Computed values

[HSE06 + transition-state theory with r2SCAN prefactors] missing oxygen atom in a low-density amorphous InGaZnO4 network of 5.24 g/cm³, S5 (168-atom structural model) (remark: a learned potential made the glass; not checked against measurements; corrected for the glass's own relaxation): Arrhenius E_a of defect diffusivity D, charge +2, 100–400 °C = 2.10 eV, log10 of the frequency factor D_0 for diffusion in cm²/s, charge +2, 100–400 °C = 0.2